crystal  system  functional  remark  E(layer 4) − E(layer 6) [eV]
clean GaN(0001)-2×2 with Ga adatoms  neutral As atom on N's site, 1.05 nm² cell  rev-vdW-DF2//r2SCAN+rVV10  r2SCAN+rVV10 missed its lab check; includes a rearrangement of the surface  -0.50